Simulation summary

formula  system  method  remark  adsorption energy (negative if bound) [eV]
1,3-dimethylimidazol-2-ylidene adsorbed on Si(100)-(2×1), with one OH and one H on each dimer, and every OH on the same side of the row  molecular adsorption, coverage 0.85 nm⁻²  RPBE-D3//r²SCAN+rVV10  not checked against measurements; at best metastable, as a reacted form is lower in r2SCAN+rVV10  -0.96
C$_2$H$_2$ adsorbed on the clean Mo(110) surface  molecular adsorption, coverage 0.89 nm⁻²  rev-vdW-DF2  the same calculation in r2SCAN+rVV10 missed its lab check  -4.14